DFT (PBEsol) run on Ni3Fe2Co3 (No. 6) (remark: doubtful) finished: theoretical Eg = 0.00 eV
DFT (PBEsol) run on In4Ga2P3As3 (No. 156) finished: K0 = 64 GPa
r²SCAN+D3(BJ) run on BiSbP2Te6 (Cm), -1.5% biaxial strain in the (100) plane finished: E(ε) − E(0) = 3.232 meV/atom, ⟨σ∥⟩ (tension positive) = -1.123 GPa
DFT (r2SCAN) run on Cs2In2Bi2S (No. 139) finished: theoretical Eg = 0.00 eV
DFT (LDA) run on B4N3As (No. 38) finished: average volume per atom = 7.6 A^3/atom
DFT (PBEsol) run on AgAuN2O6 (No. 3), at a pressure of 8 GPa finished: longest N bond length in the first coordination shell = 1.287 Å, volumetric strain = -13.12 %
DFT (PBEsol) run on La3Ni2N6 (No. 139), at a pressure of 1.5 GPa finished: average volume per atom = 12.8 A^3/atom
DFT (r2SCAN) run on MnRh2Cd4 (P4/mmm), on the lattice of MnRh2Ga4 finished: Debye temperature derived from elastic moduli = 288.0 K
PET-OMat-S (machine-learned potential) run on NiMgAs (F-43m) finished: lowest optical phonon frequency at Γ (imaginary shown as negative) = 177.7 cm^-1
hybrid DFT (HSE06) run on Ba2V2O5 (No. 123) finished: theoretical Eg = 0.00 eV
hybrid DFT (HSE06) run on Pb2CdSTe2 (No. 139) finished: theoretical lowest direct band-gap energy E_dir = 1.377 eV
mBJ run on rhodochrosite (MnCO3), -2% [0001] uniaxial strain finished: largest atomic spin magnetic moment = 4.598 μ_B; vs observed: unstrained MnCO3 (calcite, R-3c): ordered moment = 5 μB (for Mn)
BEEF-vdW run on ScTaS4 (P2/m) finished: average volume per atom = 23.1 A^3/atom
PBEsol+SOC run on CdNiO2 (No. 47), in the MgNiO2 lattice finished: largest atomic spin magnetic moment = 1.235 μ_B, magnitude of the largest atomic orbital magnetic moment = 0.126 μ_B
PET-OMAD-S (machine-learned potential) run on Y4PbPTe2 (No. 74) finished: K0 = 71 GPa
r²SCAN+SOC run on LaAg5 (No. 216) finished: electronic density of states near the Fermi level (within about 0.2 eV) = 0.533 states/eV per atom